Computed values

Crystal & Symmetry & Case & Theory & Remark & Result & measured \\
\hline
Pt3In7 & Im-3m & Mg substituting for In (4-fold site), 1 in 28 & PBEsol & doubtful & ΔE_sub -0.40 eV & - \\
Fe-Co-Pt-Ni compound FeCo3PtNi3 & Pmm2, #25 & - & PBEsol & - & unit-cell parameter a 3.543 Å; length of lattice vector b 5.032 Å; c-axis length 5.001 Å & - \\
In4AlSb5 & Cm & (010) surface, 9.1 Å film & vdW-DF-C09 & doubtful: it includes the strain energy of another functional's geometry & surface energy per unit area 0.56 J/m^2 & - \\
(110) rock-salt HfN surface & - & 4.8 Å slab & PBE & - & work function 3.71 eV & HfN (Fm-3m): work function = 3.7 eV \\